Calculated properties

r2SCAN+rVV10 run on clean TiN (100) facet, reaction Et2S → C4H9S* + H* (by C-H scission, on the surface's metal atoms; Et2S = diethyl sulfide), 1.16 nm² of surface per supercell (remark: not checked against measurements) finished: reaction energy (from the separated reactants to the adsorbed products) = -0.63 eV
r2SCAN+rVV10 run on WF6 adsorbed on bare monoclinic HfO2(001), coverage 0.95 per nm², reacted: split into WOF5 (with O from the surface, on Hf) and F (on Hf), 1 W-F bond opened (remark: not checked against measurements; the surface is metastable, as it has a lower form; other products may be lower) finished: reactive adsorption energy from the gas (negative if exothermic) = -4.08 eV
r2SCAN + Boltzmann transport run on D022 titanium trialuminide, D0_22 structure (remark: this method missed its lab check) finished: electron mean free path at 295 K, as ρλ over the phonon-limited resistivity (along a) = 15.2 nm, electron mean free path at 295 K, as ρλ over the phonon-limited resistivity (along c) = 15.1 nm, current-weighted electron mean free path at 295 K (along a) = 16.5 nm, current-weighted electron mean free path at 295 K (along c) = 15.6 nm
ωB97M-V//ωB97X-D3(BJ) run on the gas-phase dissociation GeMe(NMe2)⁺ → GeMe⁺ + NMe2 (remark: not checked against measurements) finished: dissociation energy at 0 K = 2.28 eV
r2SCAN run on non-crystalline In–Ga–Zn oxide with [In]:[Ga]:[Zn] = 2:2:1, O atom (bonded to 1 In, 1 Ga and 1 Zn at 1.81 to 2.07 Å), undefected host, quenched structure no. 4 (remark: such values missed their lab check; a learned potential made the glass) finished: quadrupole coupling C_Q of ¹⁷O = -4.94 MHz, field-gradient asymmetry η = 0.69
ωB97M-V/SMD//B3LYP-D4 run on first intermediate in the aqueous cleavage of the Si-O bond of Si(OSiH3)2(CH3)-OSiH3 (a cluster model of a low-k organosilicate) by water, 3 further explicit waters, in pure water, associative path; at this point: adduct finished: Si-O Wiberg bond order (bond to the leaving group) = 0.51, intrinsic atomic orbital charge on the central Si = 1.77 e, intrinsic atomic orbital charge on the leaving O = -1.01 e
ωB97X-D3(BJ) run on the reactant complex of the gas-phase ligand exchange SiH2I2 + AlH3 → SiH3I + AlH2I, singlet finished: entropy at 298 K and 1 bar relative to the separated reactants = -122.1 J/(mol K), total Hirshfeld charge on the first reactant's atoms = 0.22 e
r2SCAN ΔSCF on r2SCAN+rVV10 geometries run on bare RuAl(110), Si atom (bonded to 2 H and 2 I) of intact adsorbed SiH2I2, coverage 1.00 per nm² (remark: not checked against measurements; at best metastable, as a reacted form is lower) finished: core-level Si 2p3/2 binding-energy shift (relative to Si bonded to 2 H and 2 I in gaseous SiH2I2, after adding the adsorbate-free surface's work function) = -2.13 eV, initial-state part of the Si 2p3/2 shift (relative to Si bonded to 2 H and 2 I in gaseous SiH2I2, after adding the adsorbate-free surface's work function) = 0.73 eV, final-state (screening) part of the Si 2p3/2 shift (relative to Si bonded to 2 H and 2 I in gaseous SiH2I2, after adding the adsorbate-free surface's work function) = -2.86 eV
PBE0-D3(BJ)/SMD//B3LYP-D4 run on aqueous cleavage of the Sn-O bond of Sn(OH)3-OIn(OH)2(H2O) (a cluster model of an oxide of In, Ga, Zn or Sn, such as IGZO or ITO) by OH⁻, with 3 extra water molecules treated explicitly, 1 mol L⁻¹ etchant, via hydrolysis (remark: this method missed its lab check; includes the metal's uptake of water; the metal may hold too few waters; forms with a further bridge, which can be much lower, were left out) finished: Gibbs energy of the reactant complex relative to the separated reactants (25 °C) = -104.6 kJ/mol, Gibbs energy of the transition state relative to the separated reactants (Sn-O breaks, 25 °C) = -66.5 kJ/mol, Gibbs energy of the product complex relative to the separated reactants (25 °C) = -70.7 kJ/mol
HSE06-D3(BJ)//r2SCAN+rVV10 run on slab of Si(111) whose top-layer atoms are each capped with one F, etch step (*Si)3SiF + HCl(g) → (*Si)2SiClF + *SiH (HCl breaking the Si-Si back bond), simulation box with 1.15 nm² in-plane area (remark: its k-points omit Γ, so the gap may be too wide) finished: computed gap of the thin slab with its surface states (before the step) = 1.74 eV, highest occupied level of the slab (before the step, relative to vacuum) = -7.18 eV, lowest unoccupied level of the slab (before the step, relative to vacuum) = -5.45 eV, computed gap of the thin slab with its surface states (at the transition state) = 1.62 eV, computed gap of the thin slab with its surface states (with the products adsorbed) = 1.82 eV
r2SCAN+rVV10//rev-vdW-DF2 run on CH3I adsorbed on Al/Rh-terminated RhAl(110) (remark: the same calculation in rev-vdW-DF2 missed its lab check) finished: adsorption energy (negative if bound) = -1.05 eV, formation energy (against CH4(g), HI(g) and H2(g)) = -0.32 eV
rev-vdW-DF2//r2SCAN+rVV10 run on low-cristobalite SiO₂(101) carrying 4.9 single silanol (≡Si–OH) sites per nm², etch step (*O)2Si(OH)2 + H2O(g) → (*O)Si(OH)3 + *OH (H2O breaking the Si-O back bond; once the site has reacted with 1 H2O), simulation box with 1.63 nm² in-plane area (remark: r2SCAN+rVV10 missed its lab check on barriers; a higher saddle may lie on the way) finished: activation barrier (from the adsorbed state) = 1.34 eV, transition-state energy (relative to the separated reactants) = 0.62 eV, reverse barrier = 0.78 eV
HSE06 (partly with r2SCAN force constants) + T-matrix and Boltzmann transport run on alpha-gallium oxide in R3̄c, no. 167, P-on-Ga substitution, direction-averaged, q = +2, n_def = 1e20 cm⁻³, carrier-phonon scattering not included (remark: the same calculation in r2SCAN missed its lab check on dopants that give free carriers) finished: lattice thermal conductivity at 300 K (with only the defect's mass change) = 14.4 W/(m K)
r2SCAN ΔSCF on HSE06 geometries run on SiO₂ on (111)-oriented Si, O atom (bonded to 2 Si at 1.64 Å with an angle of 122°; 2.6 Å from the defect's centre; 2.6 Å into the amorphous SiO2 from the interface) at an O vacancy (charge 0; 2.2 Å into the amorphous SiO2 from the interface) in a stack (remark: atoms' shifts narrowly missed their lab check; one small model of the interface) finished: core-level O 1s binding-energy shift (relative to the mean line inside the amorphous SiO2 without the defect) = -0.65 eV
PBEsol run on polar Pca2₁ phase of HfO₂ with 6.25 cat.% Ti, film orientation (001), -3% biaxial strain, single quasi-random Hf₃₀Ti₂O₆₄ supercell, lowest unconstrained path located for switching 32 formula units (remark: not checked against measurements; the path passes a structure below both polar states) finished: switching barrier = 25.2 meV per formula unit
PBEsol run on CaF2-type nickel disilicide, Ga-on-Si substitution (remark: not checked against measurements) finished: relaxation volume = 1.1 Å³, slope of the formation energy with tensile biaxial strain in the (001) plane = -6 meV/%, slope of the formation energy with tensile strain under uniaxial stress along [100] = -2 meV/%
CCSD(T)//ωB97X-D3(BJ) run on the gas-phase dissociative ionization e⁻ + GeH3Me → GeH2Me + H⁺ + 2 e⁻ (remark: not checked against measurements) finished: thermochemical threshold energy at 0 K = 17.23 eV
HSE06 run on monoclinic zirconia, interstitial N atom, charge 0, spin 1/2, about C1 symmetry, nucleus: N with 1 O at 1.38 Å and 3 Zr at 2.20 to 2.74 Å, part of the defect and with the most spin (remark: this charge is never the stable one) finished: isotropic ¹⁴N hyperfine coupling a = 24.0 MHz, axial ¹⁴N hyperfine coupling b (A∥ = a + 2b) = 37.1 MHz, quadrupole coupling eQVzz/h of ¹⁴N = -5.94 MHz, field-gradient asymmetry η = 0.65, net spin on the atom (in its Voronoi cell) = 0.697 electrons, net s spin on the atom (in its PAW sphere) = 0.017 electrons
r2SCAN on r2SCAN+rVV10 geometries run on bare Cu(111) slab, Si atom (in Cl5Si2; bonded to 2 Cl and Si, and to 3 Cu of the surface) of reacted Si2Cl6 (split into Cl5Si2 (on Cu) and Cl (on Cu)), adsorbed at a surface density of 1.14 × 10¹⁴ per cm² (remark: other products may be lower) finished: Bader charge of Si (ground state) = 1.48 e, Bader charge of Si (with the core hole, counting its charge) = 0.48 e, adsorbate's gain of Bader electrons with the core hole (which overstates the charge transfer) = 0.99
ωB97M-V//ωB97X-D3(BJ) run on the gas-phase insertion VOCl3 + SiH2 → VO(SiH2Cl)Cl2 (remark: this method missed its lab check on transition metals' reaction enthalpies; a species has a lower, rearranged form) finished: reaction enthalpy at 298 K = -225.6 kJ/mol, Gibbs energy of reaction at 100 °C and 1 bar = -171.7 kJ/mol, Gibbs energy of reaction at 200 °C and 1 bar = -156.3 kJ/mol, Gibbs energy of reaction at 300 °C and 1 bar = -140.8 kJ/mol, Gibbs energy of reaction at 400 °C and 1 bar = -125.3 kJ/mol
r2SCAN with semicore states run on non-crystalline In–Ga–Zn oxide with [In]:[Ga]:[Zn] = 5:1:6, O atom (bonded to 2 In and 2 Zn at 1.96 to 2.12 Å), undefected host, quenched structure no. 3 (remark: such values missed their lab check; a learned potential made the glass) finished: quadrupole coupling C_Q of ¹⁷O = 3.33 MHz
r2SCAN run on InGaZnO₄ (amorphous), In atom (bonded to 5 O and 1 H; to 6 O without the defect; 1.85 Å from the defect) at interstitial H (charge -1; as H on metal; nearest metals Zn at 1.7 Å, In at 1.8 Å, Ga at 2.9 Å, Zn at 3.0 Å and In at 3.2 Å) (remark: such values missed their lab check, which had only other elements; a learned potential made the glass; usually not the lowest form at this charge; includes a lasting rearrangement of the glass) finished: quadrupole coupling C_Q of ¹¹⁵In = 98 MHz, field-gradient asymmetry η = 0.25
transition-state theory on optB88-vdW//r2SCAN+rVV10 run on a-Si₃N₄ with an areal density of 4.3 per nm² for NH₂ and 4.3 per nm² for NH, reaction N-H* + HfCp2Me2 → N-Hf(C5H5)2Me* + CH4 (HfCp2Me2 = bis(cyclopentadienyl)dimethylhafnium) at a full inhibitor layer of acetic acid (bound by AcOH + NH2* → C2H3O2* + NH3; 4.3 per nm²), 10 Pa gas pressure, 1.16 nm² cell (remark: not checked against measurements; from a constrained structure, not a true saddle; its edge-sharing tetrahedra may be unusually reactive; one patch of a glass that a learned potential made; the slab has a lower form; with estimated vibrations) finished: Arrhenius activation energy of the reaction from the adsorbed state (250 °C) = 1.87 eV, log10 of the rate constant of the reaction from the adsorbed state in s⁻¹ (250 °C) = -7.1, log10 of the reverse rate constant in s⁻¹ (250 °C) = 8.4, log10 of the reaction probability per collision (250 °C) = -15.6
HSE06 run on interstitial O in amorphous In-Ga-Zn-O with an In:Ga:Zn atomic ratio of 3:2:1, at a site where it rests at charge 0 as a peroxide ion, with O bonded to In at 2.14 Å, In at 2.14 Å, and O bonded to Zn at 1.96 Å, In at 2.24 Å, Zn at 2.30 Å (remark: a learned potential made the glass; not checked against measurements, and a related check on crystals missed; the RPA puts such levels lower in energy; one site in one model) finished: transition level below conduction band (0/-2) = 1.06 eV
ωB97M-V/SMD//B3LYP-D4 run on Si–O bond cleavage in the low-k organosilicate cluster model Si(CH₃)₃–OSiH₃ by OH⁻ with N(CH₃)₄⁺ in aqueous solution, 3 additional explicit water molecules, 1 M preassociated etchant, associative pathway (remark: this method missed its lab check) finished: gas-phase electronic part of the Gibbs energy barrier at 25 °C = -26.3 kJ/mol, continuum solvation part of the Gibbs energy barrier at 25 °C = 30.2 kJ/mol, zero-point part of the Gibbs energy barrier at 25 °C = 9.4 kJ/mol, thermal enthalpy part of the Gibbs energy barrier at 25 °C = -1.2 kJ/mol, entropic (-TΔS) part of the Gibbs energy barrier at 25 °C = 56.3 kJ/mol
r2SCAN run on GaN:Y (33.3 cat%), layered hexagonal structure with the layers fixed flat, epitaxially strained to the (0001) plane of the wurtzite phase at +2% biaxial strain, single Ga₃₂Y₁₆N₄₈ SQS (remark: not checked against measurements) finished: lattice constant a = 3.473 Å, lattice constant c = 5.009 Å
transition-state theory on rev-vdW-DF2//r2SCAN+rVV10 run on W(110) (clean surface), reaction [C8H17O3P]H* + HfCp(NMe2)3 → [C8H17O3P]Hf(C5H5)(NMe2)2* + HNMe2 (HfCp(NMe2)3 = (cyclopentadienyl)tris(dimethylamido)hafnium) at a full inhibitor layer of octylphosphonic acid (bound by OctPO3H2 → PC8H18O3* + ½ H2; 5.4 per nm²), less one molecule per cell,, 10 Pa gas pressure, 1.48 nm² cell (remark: not checked against measurements; from a constrained structure, not a true saddle; the final products' energy is unknown; the reference layer relaxed to a lower form; with estimated vibrations) finished: log10 of the net rate per site in s⁻¹, ignoring competing reactions (150 °C) = -91.3, log10 of the net rate per site in s⁻¹, ignoring competing reactions (250 °C) = -75.2, log10 of the net rate per site in s⁻¹, ignoring competing reactions (350 °C) = -64.3
r2SCAN-D4//ωB97X-D3(BJ) run on reaction SiF(NCO)(g) + e⁻ → Si(NCO)⁺(g) + F(g) + 2e⁻ (remark: not checked against measurements) finished: thermochemical threshold energy at 0 K = 13.32 eV
r2SCAN run on non-crystalline In–Ga–Zn oxide with [In]:[Ga]:[Zn] = 1:1:4, 12 Ga atoms, undefected host, quenched structure no. 4 (remark: not checked against measurements; a learned potential made the glass) finished: standard deviation over atoms of the initial-state Ga 1s shift = 0.38 eV, lowest initial-state Ga 1s binding-energy shift (relative to their mean) = -0.56 eV, highest initial-state Ga 1s binding-energy shift (relative to their mean) = 0.77 eV
r2SCAN+rVV10 run on stepped (0001̄) surface of 4H-SiC (bilayer step height), all other surface sites capped by H, reaction PH2* → PH* + H* (decomposition of an adsorbed fragment; the group's H moves to a surface Si atom that is two bonds from its site) at two neighbouring atoms of a step's edge (Si-PH2 and bare Si), slab model with a 2.62 nm² lateral cell finished: length of the new H-Si bond in the product = 1.50 Å
r2SCAN run on TaC (tantalum carbide) in Fm3̄m, no. 225, vacancy-mediated Co diffusion, Ta-site substitutional–vacancy pair, vacancy also on the Ta site (remark: this method missed its lab check) finished: activation energy of diffusion at a fixed vacancy concentration = 4.26 eV
HSE06 on r2SCAN geometries run on In₂O₃ (amorphous), O atom (bonded to 4 In at 2.11 to 2.36 Å), undefected host, quenched structure no. 1 (remark: such values missed their lab check; a learned potential made the glass) finished: quadrupole coupling C_Q of ¹⁷O = 3.39 MHz